First-principles data

## SbNS₂F₆ (C2/m), at 4 GPa
LDA results
calculated band-gap energy: 2.37 eV

## Co₅PtNi₂ (I4/mmm)
HSE06 results
calculated band-gap energy: 0.00 eV

## RuPt₆Ag₃ (P3m1)
MACE-MPA-0 (machine-learned potential) results
remark: without LO-TO splitting
highest-frequency Γ mode without LO–TO splitting: 191 1/cm

## Mn₉Cd₃CN₂ (P3̄m1)
SevenNet-0 (machine-learned potential) results
formation energy: -0.08 eV atom⁻¹

## PtPd₃Ge₂ (P6̄m2)
N12 results
N(E) within ~0.2 eV of EF: 0.478 states/eV per atom

## AgCdSbS₄ (C2), C2 order
r2SCAN results
calculated density: 4.346 g/cm3
mean nearest-neighbour distance: 2.405 Å
a: 9.603 Å
lattice parameter b: 8.661 Å
cell parameter along the c axis: 13.53 Å
∠(a, c) of the conventional cell: 106.7 degrees

## ordered CdSe₀.₅S₀.₂₅Te₀.₂₅ (I4̄2m)
PBEsol results
directionally averaged hole effective mass (harmonic mean): 0.174 m_e

## D022 TaPd₃ (I4/mmm), +0.8% uniaxial strain along [100]
PBEsol results
N(E) within ~0.2 eV of EF: 0.360 states/eV per atom
Fermi velocity averaged over the Fermi surface: 5.262 10⁵ m/s
E_strain: 0.477 meV per atom
longitudinal stress in uniaxial tension (+) or compression (−): 1.397 GPa